Calculated properties

Q: What does HSE06-D3(BJ)//r2SCAN+rVV10 with a CCSD(T) cluster correction give for the reaction O-SnCl3* + H2O → O-SnCl2(OH)* + HCl (co-reactant's ligand exchange; following O-H* + SnCl4 → O-SnCl3* + HCl; the grafted Sn is bonded to one O of the surface) on α-cristobalite SiO2(101) with 4.9 single silanols per nm² (1.63 nm² cell) (remark: not checked against measurements)?
A: The adsorption energy before reaction (negative if bound) is -1.00 eV, the reaction energy (from the separated reactants to the separated products) is 0.31 eV, the reaction energy (from the separated reactants to the adsorbed products, before desorption) is -0.10 eV and the desorption energy of the gaseous product is 0.41 eV.